Relaxed structures from a DFT study of Si at the Σ13 (510)[001] symmetric tilt grain boundary in fcc Cu

They can include metastable forms and reference structures, such as a clean host or a free molecule. Learned potentials proposed many of the starting structures, and made any amorphous part.

A slab (Cu203Si), relaxed in r2SCAN with the first 36 atoms held:
204
Lattice="10.727 0 0 0 9.1162 0 0 0 36.42" pbc="T T F"
Cu 0.897 6.409 17.013
Cu 4.473 6.409 17.013
Cu 8.048 6.409 17.013
Cu 2.685 8.138 17.146
Cu 6.261 8.138 17.146
Cu 9.836 8.138 17.146
Cu 0.897 0.931 17.391
Cu 4.473 0.931 17.391
Cu 8.048 0.931 17.391
Cu 2.685 2.721 17.74
Cu 6.261 2.721 17.74
Cu 9.836 2.721 17.74
Cu 2.685 0.624 18.911
Cu 6.261 0.624 18.911
Cu 9.836 0.624 18.911
Cu 0.897 4.307 18.859
Cu 4.473 4.307 18.859
Cu 8.048 4.307 18.859
Cu 2.685 6.146 18.915
Cu 6.261 6.146 18.915
Cu 9.836 6.146 18.915
Cu 0.897 7.982 18.912
Cu 4.473 7.982 18.912
Cu 8.048 7.982 18.912
Cu 2.685 2.747 20.052
Cu 6.261 2.747 20.052
Cu 9.836 2.747 20.052
Cu 0.897 0.942 20.418
Cu 4.473 0.942 20.418
Cu 8.048 0.942 20.418
Cu 2.685 8.139 20.676
Cu 6.261 8.139 20.676
Cu 9.836 8.139 20.676
Cu 0.897 6.412 20.809
Cu 4.473 6.412 20.809
Cu 8.048 6.412 20.809
Si 2.69 6.897 6.281
Cu 0.982 8.598 6.464
Cu 4.402 8.597 6.466
Cu 8.055 8.675 6.479
Cu 6.23 1.22 6.784
Cu 9.88 1.222 6.784
Cu 2.692 1.293 6.783
Cu 8.054 2.943 7.096
Cu 0.89 2.988 7.099
Cu 4.492 2.987 7.101
Cu 2.693 4.738 7.31
Cu 6.301 4.702 7.425
Cu 9.807 4.702 7.423
Cu 0.846 6.434 7.682
Cu 4.537 6.434 7.679
Cu 8.054 6.484 7.72
Cu 6.264 8.208 8.059
Cu 9.846 8.209 8.059
Cu 2.691 8.292 8.212
Cu 0.899 0.906 8.483
Cu 4.484 0.907 8.485
Cu 8.055 0.886 8.476
Cu 6.273 2.647 8.816
Cu 9.837 2.647 8.815
Cu 2.691 2.681 8.804
Cu 0.901 4.4 9.129
Cu 4.481 4.401 9.127
Cu 8.055 4.397 9.137
Cu 2.691 6.137 9.466
Cu 6.275 6.14 9.472
Cu 9.834 6.142 9.471
Cu 0.883 7.89 9.844
Cu 4.499 7.888 9.844
Cu 8.055 7.895 9.845
Cu 6.271 0.539 10.219
Cu 9.838 0.537 10.219
Cu 2.69 0.572 10.248
Cu 0.897 2.304 10.579
Cu 4.483 2.306 10.579
Cu 8.055 2.295 10.574
Cu 2.689 4.046 10.901
Cu 6.268 4.041 10.913
Cu 9.84 4.04 10.912
Cu 0.9 5.783 11.229
Cu 4.479 5.781 11.231
Cu 8.054 5.777 11.243
Cu 2.69 7.538 11.576
Cu 6.27 7.532 11.586
Cu 9.836 7.532 11.586
Cu 0.897 0.182 11.956
Cu 4.481 0.182 11.957
Cu 8.052 0.183 11.965
Cu 6.266 1.947 12.339
Cu 9.837 1.947 12.338
Cu 2.689 1.96 12.345
Cu 0.899 3.704 12.684
Cu 4.477 3.704 12.684
Cu 8.051 3.699 12.687
Cu 2.688 5.442 12.998
Cu 6.261 5.44 13.006
Cu 9.842 5.44 13.006
Cu 0.9 7.175 13.331
Cu 4.476 7.177 13.332
Cu 8.052 7.174 13.334
Cu 2.686 8.924 13.686
Cu 6.263 8.92 13.692
Cu 9.84 8.921 13.691
Cu 0.899 1.59 14.063
Cu 4.475 1.589 14.064
Cu 8.051 1.59 14.071
Cu 2.687 3.389 14.452
Cu 6.263 3.384 14.451
Cu 9.838 3.384 14.45
Cu 0.9 5.126 14.8
Cu 4.472 5.127 14.8
Cu 8.05 5.126 14.799
Cu 2.686 6.802 15.107
Cu 6.262 6.8 15.113
Cu 9.837 6.801 15.113
Cu 0.899 8.529 15.428
Cu 4.473 8.529 15.428
Cu 8.05 8.529 15.426
Cu 2.686 1.22 15.748
Cu 6.26 1.219 15.747
Cu 9.838 1.219 15.747
Cu 0.897 3.083 16.149
Cu 4.473 3.083 16.15
Cu 8.049 3.087 16.154
Cu 2.684 4.82 16.671
Cu 6.26 4.819 16.665
Cu 9.837 4.819 16.667
Cu 2.685 4.826 21.161
Cu 6.261 4.826 21.165
Cu 9.835 4.826 21.162
Cu 0.897 3.093 21.655
Cu 4.474 3.094 21.656
Cu 8.049 3.092 21.66
Cu 2.685 1.237 22.053
Cu 6.261 1.238 22.056
Cu 9.837 1.237 22.054
Cu 0.897 8.539 22.385
Cu 4.474 8.541 22.384
Cu 8.05 8.542 22.386
Cu 2.685 6.807 22.712
Cu 6.262 6.808 22.714
Cu 9.836 6.808 22.712
Cu 0.897 5.131 23.015
Cu 4.472 5.132 23.02
Cu 8.05 5.131 23.021
Cu 2.685 3.393 23.361
Cu 6.261 3.394 23.366
Cu 9.838 3.393 23.363
Cu 0.898 1.602 23.739
Cu 4.473 1.601 23.741
Cu 8.051 1.601 23.743
Cu 2.685 8.936 24.112
Cu 6.263 8.938 24.114
Cu 9.841 8.937 24.114
Cu 0.899 7.182 24.483
Cu 4.473 7.186 24.482
Cu 8.054 7.186 24.483
Cu 2.684 5.444 24.821
Cu 6.263 5.444 24.819
Cu 9.844 5.444 24.82
Cu 0.902 3.714 25.133
Cu 4.473 3.711 25.137
Cu 8.056 3.711 25.138
Cu 2.687 1.967 25.475
Cu 6.264 1.968 25.472
Cu 9.843 1.967 25.476
Cu 0.902 0.196 25.849
Cu 4.471 0.203 25.846
Cu 8.056 0.202 25.846
Cu 2.679 7.545 26.225
Cu 6.264 7.547 26.221
Cu 9.851 7.545 26.225
Cu 0.901 5.8 26.6
Cu 4.472 5.795 26.578
Cu 8.057 5.795 26.578
Cu 2.689 4.065 26.926
Cu 6.264 4.059 26.92
Cu 9.84 4.065 26.926
Cu 0.901 2.319 27.237
Cu 4.474 2.329 27.247
Cu 8.055 2.329 27.246
Cu 2.683 0.566 27.578
Cu 6.264 0.575 27.571
Cu 9.846 0.565 27.576
Cu 4.473 7.915 27.932
Cu 8.054 7.914 27.931
Cu 0.9 7.873 27.998
Cu 6.263 6.095 28.346
Cu 2.654 6.117 28.376
Cu 9.872 6.118 28.374
Cu 0.9 4.36 28.649
Cu 4.46 4.386 28.692
Cu 8.068 4.386 28.692
Cu 2.686 2.633 28.96
Cu 9.841 2.633 28.96
Cu 6.265 2.651 28.959
Cu 0.9 0.894 29.269
Cu 4.488 0.913 29.28
Cu 8.04 0.913 29.279
Cu 2.71 8.299 29.594
Cu 6.264 8.284 29.605
Cu 9.816 8.299 29.594
Cu 4.491 6.572 29.918
Cu 8.035 6.572 29.917

A slab (Cu203Si), relaxed in r2SCAN with the first 36 atoms held:
204
Lattice="10.727 0 0 0 9.1162 0 0 0 36.42" pbc="T T F"
Cu 0.897 6.409 17.013
Cu 4.473 6.409 17.013
Cu 8.048 6.409 17.013
Cu 2.685 8.138 17.146
Cu 6.261 8.138 17.146
Cu 9.836 8.138 17.146
Cu 0.897 0.931 17.391
Cu 4.473 0.931 17.391
Cu 8.048 0.931 17.391
Cu 2.685 2.721 17.74
Cu 6.261 2.721 17.74
Cu 9.836 2.721 17.74
Cu 2.685 0.624 18.911
Cu 6.261 0.624 18.911
Cu 9.836 0.624 18.911
Cu 0.897 4.307 18.859
Cu 4.473 4.307 18.859
Cu 8.048 4.307 18.859
Cu 2.685 6.146 18.915
Cu 6.261 6.146 18.915
Cu 9.836 6.146 18.915
Cu 0.897 7.982 18.912
Cu 4.473 7.982 18.912
Cu 8.048 7.982 18.912
Cu 2.685 2.747 20.052
Cu 6.261 2.747 20.052
Cu 9.836 2.747 20.052
Cu 0.897 0.942 20.418
Cu 4.473 0.942 20.418
Cu 8.048 0.942 20.418
Cu 2.685 8.139 20.676
Cu 6.261 8.139 20.676
Cu 9.836 8.139 20.676
Cu 0.897 6.412 20.809
Cu 4.473 6.412 20.809
Cu 8.048 6.412 20.809
Cu 0.921 8.662 6.483
Cu 4.469 8.665 6.483
Cu 8.057 8.684 6.483
Cu 2.695 1.249 6.792
Cu 6.244 1.268 6.796
Cu 9.872 1.267 6.794
Cu 0.953 3.039 7.104
Cu 4.436 3.04 7.106
Cu 8.057 2.973 7.108
Cu 6.288 4.728 7.426
Cu 9.826 4.729 7.426
Si 2.695 4.708 7.476
Cu 0.967 6.433 7.676
Cu 4.424 6.434 7.673
Cu 8.057 6.483 7.709
Cu 6.252 8.182 8.042
Cu 9.865 8.18 8.041
Cu 2.694 8.226 8.083
Cu 0.905 0.902 8.482
Cu 4.483 0.904 8.482
Cu 8.058 0.889 8.476
Cu 6.263 2.659 8.816
Cu 9.852 2.659 8.814
Cu 2.695 2.645 8.858
Cu 8.057 4.409 9.137
Cu 0.904 4.412 9.168
Cu 4.484 4.41 9.168
Cu 2.693 6.146 9.504
Cu 6.263 6.148 9.467
Cu 9.849 6.149 9.467
Cu 0.901 7.885 9.831
Cu 4.486 7.887 9.833
Cu 8.057 7.891 9.829
Cu 2.692 0.526 10.222
Cu 6.274 0.527 10.208
Cu 9.839 0.524 10.207
Cu 0.891 2.289 10.581
Cu 4.492 2.289 10.581
Cu 8.056 2.295 10.566
Cu 2.691 4.046 10.924
Cu 6.273 4.044 10.915
Cu 9.836 4.046 10.915
Cu 8.054 5.785 11.24
Cu 0.89 5.793 11.255
Cu 4.491 5.794 11.257
Cu 2.691 7.534 11.59
Cu 6.274 7.535 11.585
Cu 9.834 7.533 11.585
Cu 0.897 0.176 11.955
Cu 4.484 0.177 11.956
Cu 8.054 0.18 11.956
Cu 2.689 1.945 12.327
Cu 6.272 1.941 12.332
Cu 9.835 1.943 12.333
Cu 0.898 3.7 12.679
Cu 4.48 3.7 12.68
Cu 8.053 3.698 12.687
Cu 2.688 5.443 13.005
Cu 6.271 5.441 13.014
Cu 9.835 5.44 13.014
Cu 0.897 7.181 13.34
Cu 4.481 7.181 13.341
Cu 8.053 7.176 13.338
Cu 2.688 8.925 13.687
Cu 6.266 8.921 13.691
Cu 9.838 8.922 13.69
Cu 0.899 1.589 14.062
Cu 4.476 1.588 14.062
Cu 8.051 1.588 14.067
Cu 2.687 3.382 14.446
Cu 6.262 3.382 14.446
Cu 9.839 3.381 14.446
Cu 0.9 5.125 14.798
Cu 4.474 5.125 14.799
Cu 8.051 5.125 14.806
Cu 2.687 6.803 15.108
Cu 6.262 6.801 15.115
Cu 9.839 6.802 15.115
Cu 0.898 8.532 15.429
Cu 4.474 8.532 15.429
Cu 8.05 8.531 15.428
Cu 2.686 1.219 15.745
Cu 6.261 1.22 15.746
Cu 9.838 1.22 15.746
Cu 8.049 3.083 16.149
Cu 0.898 3.085 16.151
Cu 4.473 3.084 16.15
Cu 2.685 4.819 16.667
Cu 6.259 4.817 16.666
Cu 9.837 4.818 16.666
Cu 2.685 4.825 21.164
Cu 6.261 4.826 21.163
Cu 9.835 4.826 21.163
Cu 0.898 3.094 21.657
Cu 4.473 3.094 21.657
Cu 8.049 3.095 21.656
Cu 2.685 1.237 22.053
Cu 6.261 1.238 22.054
Cu 9.837 1.238 22.054
Cu 0.898 8.541 22.382
Cu 4.474 8.541 22.381
Cu 8.049 8.542 22.384
Cu 2.685 6.807 22.713
Cu 6.261 6.807 22.714
Cu 9.835 6.807 22.714
Cu 0.896 5.131 23.02
Cu 4.474 5.13 23.02
Cu 8.049 5.13 23.022
Cu 2.686 3.392 23.364
Cu 6.262 3.393 23.364
Cu 9.837 3.393 23.364
Cu 0.899 1.601 23.74
Cu 4.474 1.601 23.74
Cu 8.05 1.602 23.74
Cu 2.687 8.938 24.111
Cu 6.262 8.938 24.112
Cu 9.839 8.938 24.112
Cu 0.9 7.186 24.479
Cu 4.475 7.186 24.479
Cu 8.051 7.186 24.48
Cu 2.688 5.441 24.821
Cu 6.263 5.441 24.822
Cu 9.839 5.441 24.822
Cu 0.9 3.707 25.138
Cu 4.476 3.707 25.138
Cu 8.052 3.707 25.139
Cu 2.689 1.966 25.476
Cu 6.264 1.966 25.475
Cu 9.84 1.967 25.475
Cu 0.901 0.204 25.844
Cu 4.476 0.204 25.844
Cu 8.052 0.204 25.844
Cu 2.689 7.545 26.218
Cu 6.264 7.545 26.218
Cu 9.841 7.545 26.218
Cu 0.901 5.792 26.581
Cu 4.476 5.792 26.582
Cu 8.052 5.792 26.581
Cu 2.688 4.057 26.927
Cu 6.264 4.057 26.927
Cu 9.84 4.057 26.927
Cu 0.901 2.326 27.252
Cu 4.477 2.326 27.252
Cu 8.052 2.325 27.252
Cu 2.688 0.57 27.578
Cu 6.264 0.57 27.578
Cu 9.839 0.57 27.578
Cu 0.9 7.915 27.933
Cu 4.476 7.915 27.934
Cu 8.052 7.916 27.933
Cu 2.687 6.1 28.362
Cu 6.262 6.1 28.362
Cu 9.838 6.1 28.361
Cu 0.899 4.377 28.698
Cu 4.475 4.377 28.699
Cu 8.051 4.377 28.699
Cu 2.688 2.634 28.968
Cu 6.264 2.634 28.968
Cu 9.839 2.634 28.968
Cu 0.9 0.898 29.285
Cu 4.476 0.898 29.285
Cu 8.051 0.898 29.285
Cu 2.688 8.278 29.613
Cu 6.264 8.278 29.612
Cu 9.839 8.278 29.612
Cu 0.899 6.572 29.936
Cu 4.475 6.572 29.937
Cu 8.051 6.572 29.935
